Simulation summary

[r2SCAN+rVV10] CO2 (Cmce, no. 64): E_form = -1.38 eV/atom
[r2SCAN] CsLi2BS3 (Pnma): E_form = -1.25 eV/atom
[HSEsol] TlGe3SbTe5 (R3m): E_form = -0.12 eV/atom
[HSE06] Li2CdGeS4 (Pmn2_1, no. 31): E_form = -0.97 eV/atom
[r2SCAN] Ce2Co15Ga2 (R-3m): E_form = -0.07 eV/atom
[r2SCAN] KLiBeF4 (P3, no. 143): E_form = -3.30 eV/atom
[r2SCAN] V2RhSb3 (R-3c): E_form = -0.27 eV/atom
[r2SCAN] Tl2CoI4 (P2_1, no. 4): E_form = -0.57 eV/atom
[r2SCAN] NbSe2Br2 (C2/m): E_form = -0.91 eV/atom
[PBE] Nb3Ni4Sb4 (P-43m, no. 215): E_form = -0.19 eV/atom
[r2SCAN0] calcite LuBO3: E_form = -3.39 eV/atom
[PBE] KMg4Bi3 (Cmcm): E_form = -0.34 eV/atom
[r2SCAN] Be2OF2 (P-6m2): E_form = -3.22 eV/atom
[r2SCAN+rVV10] PrThAsSe (R3m, no. 160): E_form = -1.85 eV/atom
[PBE] Hf3W2Co3B (P6_3/mcm, no. 193): E_form = -0.24 eV/atom
[r2SCAN] NiVO3 (P-1, no. 2): E_form = -2.05 eV/atom